crystal, symmetry, case, theory, result
ditantalum carbide (Ta2C), "P-3m1, #164", "vacancy-assisted Cr migration, substitutional on the Ta site, paired with V_Ta", optB86b-vdW on r2SCAN geometries, local magnetic moment on Cr in the transition state 0 μB
dititanium nitride (Ti2N), "P42/mnm, #136", "vacancy-assisted Cr migration, substitutional on the Ti site, paired with V_Ti", optB86b-vdW on r2SCAN geometries, magnetic moment of the chromium atom in the minimum-energy configuration 0 μB
HfB2, P6/mmm, Cr migration by the interstitial mechanism, RPBE on r2SCAN geometries, magnetic moment of the chromium atom in the minimum-energy configuration 1.34 μB